Calculated properties

Q: What does HSE give for Y incorporated on the Ga sublattice in GaAlSb₂ (space group P4̄m2, no. 115) (ordered phase of the alloy)?
A: The nearest-neighbour Y–Sb distance, charge state 0 is 2.93 Å and the off-center displacement of Y (charge state 0) is 0.07 Å.